According to optB88-vdW//rev-vdW-DF2, the reaction Ni(acac)2(g) → Ni(s) + 5/2 C2H4(g) + 4 CO(g) + CH4(g) (acac: acetylacetonate) (remark: this method missed its lab check, putting depositions too far uphill) has an electronic reaction energy of 5.53 eV, a reaction free energy with each gas at 1 bar (200 °C) of 0.07 eV, a reaction free energy with each gas at 1 bar (300 °C) of -0.95 eV and a reaction free energy with each gas at 1 bar (400 °C) of -1.95 eV.
According to rev-vdW-DF2, the reaction Ir(MeCp)(chd)(g) + 27/2 O2(g) → Ir(s) + 12 CO2(g) + 9/2 H2(g) + 3 H2O(g) (chd: 1,3-cyclohexadiene) (remark: this method missed its lab check, putting depositions too far uphill) has an electronic reaction energy of -55.26 eV, a reaction free energy with each gas at 1 bar (200 °C) of -58.45 eV, a reaction free energy with each gas at 1 bar (300 °C) of -59.02 eV and a reaction free energy with each gas at 1 bar (400 °C) of -59.62 eV.